First-principles data

[binary-encounter-Bethe (BEB) theory on Hartree-Fock orbitals with an ωB97M-V threshold] gaseous MgCp(NHMe), name: (cyclopentadienyl)(methylamido)magnesium (remark: not checked against measurements): total electron ionization (EI) cross-section maximum = 19.0 Å², electron kinetic energy at the ionisation cross-section peak (E_peak) = 70 eV
[r2SCAN+rVV10] hydrogen-terminated 4H-SiC(000-1) surface, neutral P atom on Si's site, periodic surface cell, 0.98 nm²: mean P–host bond distance with P in the 2nd atomic layer = 1.81 Å, mean length of the P atom's bonds to the host (in the fourth atomic layer) = 1.82 Å, mean P-host bond distance (P in the 6th atomic layer) = 1.83 Å
[ωB97M-V//ωB97X-D3(BJ)] dissociative electron attachment to gas-phase NbI2 yielding NbI⁻ + I (remark: not checked against measurements; a ground state's spin is unsure): 0 K thermochemical threshold energy = 2.12 eV
[r2SCAN meta-GGA] W (space group Im-3m), Re on W's site: relaxation volume in a 216-site supercell = -1.1 Å³, shortest defect–W distance = 2.74 Å, QTAIM charge of the Re defect atom = -0.72 e
[r2SCAN with HSE06 band edges] CuAu-ordered Ga0.5Al0.5As, Ge dopant on an As site (Ge_As), ordered phase of the alloy (remark: this method missed its lab check): highest thermodynamically stable charge state = 0.00 e, lowest value of q among the stable charge states = -1 e
[r2SCAN on r2SCAN+rVV10 geometries] hydroxylated α-cristobalite SiO2(101) (single silanols, 4.9 OH/nm²), Mo atom (in Cl2H2MoO2; bonded to 2 O and 2 Cl, and to O of the surface) of the adsorbed product of the step O-MoCl3(OH)* + H2O → O-MoCl2(OH)2* + HCl (earlier: MoCl5 binds at O-H and loses Cl as HCl, then H2O replaces the grafted group's Cl with OH, releasing HCl), adsorbate coverage of 0.61 per nm² (remark: the product may have lower forms): ground-state QTAIM charge of Mo = 2.41 e, final-state partial charge on Mo from Bader analysis, including the charge of the core hole = 2.15 e, on-site spin magnetic moment μs of Mo (ground state, no core hole) = 0.84 Bohr magnetons, spin moment on the molybdenum atom in the core-hole final state = 0.78 Bohr magnetons, ΔN_Bader of the adsorbate (core-hole state minus ground state, overestimates charge transfer) = 0.39
[ωB97X-D3(BJ)] gaseous ZnCl(hfac)⁺, doublet, cation of: chloro(hexafluoroacetylacetonato)zinc: internuclear separation R(Zn–Cl) = 2.064 Å, Zn–O interatomic distance (central atom to ligand) = 2.044 Å, ∠Cl–Zn–O = 137 °, O–Zn–O valence angle = 86 °
[r2SCAN+rVV10//rev-vdW-DF2] the reaction CH2C(O)CHO* → CH2C(O)CO* + H* on Cu(111) (remark: not checked against measurements): energy of reaction with all species adsorbed separately = 0.45 eV
[ωB97X-D3(BJ)] gaseous MnCp(OH)⁻, quintet, anion of: (cyclopentadienyl)(hydroxo)manganese: net atomic charge of manganese in the Hirshfeld scheme = -0.03 e, Hirshfeld fragment charge of Cp = -0.56 e, Hirshfeld charge on the OH ligand = -0.42 e, Hirshfeld spin density on Mn = 3.92, Hirshfeld α − β electron population of the cyclopentadienyl ligand = 0.04, Hirshfeld spin density on the hydroxide ligand = 0.04
[scalar-relativistic PBE0] an isolated pair of neutral Ga and Pt atoms, lowest electronic state found, relative to the separate atoms (remark: not checked against measurements): interaction energy ΔE_int at 0.8 Å = 487.2 eV, interaction energy ΔE_int at 0.9 Å = 297.0 eV
[harmonic transition-state theory on optB88-vdW//rev-vdW-DF2] surface reaction Mo(N(CH3)2)4(ads) → Mo(CH3NCH2)(N(CH3)2)3(ads) + H(ads) on Mo(110) at a preadsorbed O coverage of 11.4 nm⁻², cell cross-section 1.75 nm^2 (remark: the same calculation in rev-vdW-DF2 missed its lab check on clean surfaces' barriers; includes a transfer of charge that depends on the cell, and is probably overstated; an adsorbed state may be short-lived; it may split as it lands; the layer has a lower arrangement that the search missed; may be too fast, as any rise to the separated fragments isn't counted): log10 kf(200 °C) in s⁻¹ = 5.4, log10 kf(300 °C) in s⁻¹ = 6.4, log10 kf(400 °C) in s⁻¹ = 7.2
[ωB97M-V//PBE0-D3(BJ)] gas-phase reaction TiCl(OH)3 → TiCl(OH)2 + OH (remark: not checked against measurements): BDE at 298 K = 417.8 kJ mol⁻¹, Gibbs free energy of reaction at 298 K and 1 bar = 368 kJ mol⁻¹, Gibbs free energy of reaction at 500 K and 1 bar = 335 kJ mol⁻¹, Gibbs free energy of reaction at 700 K and 1 bar = 302 kJ mol⁻¹